Calculated properties

When CH3OH adsorbed on Ru(10-15) precovered with 1.2 dmpd per nm² (1.69 nm² cell, dmpd: 2,4-dimethylpentadienyl) is calculated with r2SCAN+rVV10//rev-vdW-DF2 (remark: the same calculation in rev-vdW-DF2 missed its lab check on clean surfaces; the clean surface's cell may differ in width), the change in adsorption energy from the clean surface (positive if weaker) is 0.08 eV.

We ran RPBE//rev-vdW-DF2 on SiH3 adsorbed on Co/Si-terminated CoSi(100) precovered with 2.6 acac per nm² (1.56 nm² cell, acac: acetylacetonate) (remark: the same calculation in rev-vdW-DF2 missed its lab check on clean surfaces; the clean surface's cell may differ in width) and found that its change in adsorption energy from the clean surface (positive if weaker) is 0.88 eV.